First-principles data

Q: What does DFT-PBE give for NaTlPtS2 (space group No. 36)?
A: The theoretical density is 6.94 g/cm³, the energy relative to the most stable decomposition products is 29 meV per atom and the crystal binding energy relative to isolated atoms is 3.56 eV atom⁻¹.

Task: estimate the r²SCAN+rVV10 result for ThSbAs (space group No. 139).
Answer: magnetic moment per atom 0.00 Bohr magnetons per atom

Task: estimate the DFT-HSE06 result for CuZnAs (space group F-43m).
Answer: calculated band-gap energy 0.28 eV

Task: estimate the DFT-r2SCAN result for Ba2Mg17 (space group No. 166).
Answer: theoretical density 2.26 g/cm³, energy relative to the most stable decomposition products -7 meV per atom, crystal binding energy relative to isolated atoms 1.81 eV atom⁻¹ and total density of states (TDOS) at EF 0.51 per eV per atom

Q: What does phonons alone in r²SCAN, at 300 K give for Ra2RhH4 (space group No. 139)?
A: The electron MFP at 300 K from r²SCAN is 15.8 nm.

Q: What does optB86b-vdW give for delafossite copper indium oxide?
A: The theoretical density is 6.29 g/cm³ and the energy relative to the most stable decomposition products is 9 meV per atom.

Q: What does DFT-r2SCAN give for CsGaAs (space group No. 187)?
A: The optical transmission window width above the lowest-energy plasmon is 0.00 eV, the hyperbolic bandwidth is 0.60 eV, the chroma √(a*² + b*²) is 13, the CIE L* is 57, the colour coordinate a* is -9 and the CIELAB b* is -9.

Task: estimate the r²SCAN+rVV10 result for CsHSO4 (cesium hydrogen sulfate) (space group No. 11).
Answer: calculated minimum direct energy gap 6.60 eV

Q: What does PBEsol, quasi-harmonic to first order give for Zr3As2 (space group No. 62)?
A: The PBEsol mean coefficient of linear thermal expansion (CLTE) between 300 and 1000 K is 8.0 ppm/K, the average linear thermal expansion coefficient at 300 K (PBEsol) is 7.6 ppm/K, the average Grüneisen parameter at 300 K (PBEsol) is 1.53 and the PBEsol thermal pressure coefficient at 300 K is 3.07 MPa/K.

Q: What does DFT-r2SCAN give for Rb3NaGe4 (space group No. 9)?
A: The magnetic moment per atom is 0.00 Bohr magnetons per atom.

Q: What does r²SCAN+rVV10 give for LiNbRhGa (space group No. 216)?
A: The static dielectric constant is 35.9.

Q: What does DFT-r2SCAN give for CaCuIn2 (space group No. 63)?
A: The ΔHf is -0.41 eV atom⁻¹.

Task: estimate the r²SCAN+rVV10 with independent particles and r²SCAN+rVV10's gap, where absorption reaches 1 per μm result for KSnAs (space group P63mc).
Answer: threshold energy hν for an absorption coefficient of 1 per micron 1.24 eV

Task: estimate the DFT-PBEsol result for RbK3BH4 (space group No. 115).
Answer: intrinsic (phonon-limited) resistivity along the easy transport direction at 300 K 14.51 μΩ-cm, maximum-to-minimum directional resistivity ratio 164.68, phonon-limited electrical resistivity at 77 K from the Ziman formula 5.07 μΩ-cm, phonon-limited temperature coefficient of resistivity α (300 K) 0.339 % per K, Drude scattering time τ at 300 K 34.4 fs and ħω_p (PBEsol) 2.56 eV

Q: What does DFT-r2SCAN give for MgCdSn2P4 (space group No. 17)?
A: The ΔHf is -0.30 eV atom⁻¹.

Task: estimate the r²SCAN+rVV10 result for Bi3TeI (space group No. 160).
Answer: theoretical density 7.78 g/cm³, energy relative to the most stable decomposition products 18 meV per atom and crystal binding energy relative to isolated atoms 2.52 eV atom⁻¹